Calculated properties

[r2SCAN] Sr2GaAl (space group P2_1/m, monoclinic): absorption cross section per particle volume (C_abs/V) for a small sphere immersed in water, 400 to 700 nm = 24 μm²/μm³, absorption cross section per particle volume (C_abs/V) for a small sphere immersed in water, 700 to 1350 nm = 7.9 μm²/μm³
[r2SCAN+U shifted to the HSE06 gap] Na3Mg2CoO6 (space group C2/m, monoclinic): calculated offset of the absorption onset above the band gap = 0.04 eV, direct absorption onset at α = 10 μm⁻¹ = 2.35 eV, linear absorption coefficient (direct transitions, 589 nm) = 0.00 per μm, ideal solar conversion efficiency of a 0.5 micron thick PV cell without phonon-assisted absorption = 18.7 %
[HSE06] K2TbIO6 (space group Fm-3m, cubic) (remark: 4f levels left out): calculated direct gap E_g^dir = 4.27 eV, calculated band gap including spin-orbit coupling = 4.23 eV, calculated min. direct gap (incl. SOC) = 4.27 eV
[r2SCAN+U] Li2CuRuF8 (space group Cmmm): principal EFG component V_zz at the Li site = 0.023 ×10²¹ V/m², (V_xx − V_yy)/V_zz at the Li site = 0.37, magnitude of C_Q(Li) = 0.022 MHz, highest nuclear quadrupole resonance frequency of lithium = 0.011 MHz, principal EFG component V_zz at the Cu site = 20.7 ×10²¹ V/m², (V_xx − V_yy)/V_zz at the Cu site = 0.25
[r2SCAN+U] RbTl2UI8 (space group P-1, triclinic): volume per atom = 47.9 Å3/atom
[r2SCAN] SrPt2AlSn (space group P2_1/m, monoclinic): Drude plasma frequency = 4.60 eV, Fermi-surface rms average of v_F = 5.50 ×10⁵ m/s, ρλ = 13.4 ×10⁻¹⁶ Ω m², lowest free-carrier plasma energy = 3.76 eV, maximum plasma energy ħω_p = 5.10 eV, product of resistivity and electron mean free path along the most favourable axis = 10.8 ×10⁻¹⁶ Ω m²
[r2SCAN] LiCeOTe (space group P4/nmm, tetragonal): maximum integrated spin magnetization within an atomic sphere = 0.94 μB
[r2SCAN] Ba3Au2Al4 (space group C2/m): Drude plasma frequency = 2.76 eV, Fermi-surface rms average of v_F = 3.67 ×10⁵ m/s, ρλ = 26.4 ×10⁻¹⁶ Ω m², lowest free-carrier plasma energy = 1.82 eV, maximum plasma energy ħω_p = 3.68 eV, product of resistivity and electron mean free path along the most favourable axis = 16.2 ×10⁻¹⁶ Ω m²
[r2SCAN] CdSbS2Cl (space group Pnma, orthorhombic), 121Sb nuclear gamma resonance (NGR) spectrum: δ_IS (Sb, rel. to InSb) = -6.54 mm/s, Sb quadrupole coupling constant = 10.16 mm/s, principal EFG component V_zz at the Sb site = -23.2 ×10²¹ V/m², (V_xx − V_yy)/V_zz at the Sb site = 0.04
[r2SCAN] CeEuAl2O6 (space group Imm2): magnetic moment per atom = 0.58 Bohr magnetons per atom
[r2SCAN+rVV10] RbLi2PuBr6 (space group R3): μ_Pu = 4.81 μB
[r2SCAN] Mg3IrO6 (space group R-3, rhombohedral): Ir 5d PDOS per atom integrated over occupied states = 6.0, VBM-referenced center of mass of the occupied Ir 5d partial DOS = -5.06 eV, O 2p PDOS per atom integrated over occupied states = 5.2, VBM-referenced center of mass of the occupied O 2p partial DOS = -2.83 eV